DFT results

- NiK₃F₆ (space group No. 166): r²SCAN+U volume 17.0 Å³ per atom
- AuCsBrCl₂ (space group No. 139): DFT (r2SCAN) formation energy -1.19 eV per atom
- Mn2NiPd (space group I4/mmm): DFT (PBE) net magnetic moment 0.00 μB per atom
- AgCsBrCl₂ (space group No. 139): r²SCAN+rVV10 volume 28.1 Å³ per atom
- CrMnI₅ (space group No. 2): r²SCAN+U+rVV10 density 5.24 g/cm³, energy above competing phases 79 meV/atom
- ThC₂Cl₂ (space group No. 59): r²SCAN+rVV10 net magnetic moment 0.00 μB per atom
- PdCuO₂ (space group No. 47): DFT (PBE) formation energy -0.51 eV per atom
- MnLi₂OS (space group No. 51): DFT (r2SCAN) spin polarisation of a current along its best direction 0.0 %, largest altermagnetic splitting 0.00 eV, mean altermagnetic splitting 0.000 eV, lead of the best altermagnetic order over the best other -1.2 meV per magnetic atom